Simulation summary

| compound | symmetry | functional | reflectance at a wavelength of 450 nm [%] | reflectance at a wavelength of 550 nm [%] | reflectance at a wavelength of 633 nm [%] | reflectance at a wavelength of 650 nm [%] |
|---|---|---|---|---|---|---|
| ZrTiMn | Imma | DFT (r2SCAN) | 49 | 58 | 56 | 56 |
| ZnPd2Sc | I4/mmm | DFT (r2SCAN) | 47 | 47 | 54 | 56 |
| ZnCuY2 | P4/mmm | DFT (r2SCAN) | 38 | 43 | 47 | 48 |
| In7Y | Fm-3m | DFT (r2SCAN) | 78 | 80 | 82 | 83 |
| Au4Na6K | P-6m2 | DFT (r2SCAN) | 41 | 38 | 42 | 50 |
| Be7Rh5 | Immm | DFT (r2SCAN) | 51 | 52 | 51 | 51 |
| Zn3AgLa2 | Fmmm | DFT (r2SCAN) | 54 | 66 | 67 | 68 |
| Sn2Hg2Sr | C2/m | DFT (r2SCAN) | 62 | 59 | 61 | 61 |